1. HF* → F* + H* on C-precovered Mo(110) (11.6 C/nm²), in-plane cell area 1.12 nm²: rev-vdW-DF2 (remark: the layer has a lower arrangement that the search missed; the surface itself rearranges; counts from the reactant's rearranged layer; the search may have missed a lower arrangement of the layer; may include a further rebuilding of the surface) F-H distance in the transition state (breaking bond) 1.22 Å, magnitude of the transition state's imaginary frequency (rigid slab) 1049 cm-1, net Bader charge on the adsorbate in the transition state -0.51 e, zero-point correction to the forward barrier -0.13 eV